amorphous InGaZnO4, Zn atom (neighbours O at 1.94, 2.08 and 2.10 Å; H at 1.60 Å; nearest metal In at 2.88 Å; 1.6 Å from the defect) at interstitial H (charge -1; as H on metal; nearest metals Zn at 1.6 Å, In at 2.0 Å, Zn at 2.5 Å, Zn at 2.5 Å and Ga at 3.0 Å); LAK on r²SCAN geometries (remark: such values missed their lab check; a learned potential made the glass; usually not the lowest form at this charge; the sign means little, as η is near 1); ⁶⁷Zn quadrupolar coupling constant C_Q: -35.9 MHz; quadrupolar asymmetry parameter η_Q: 0.98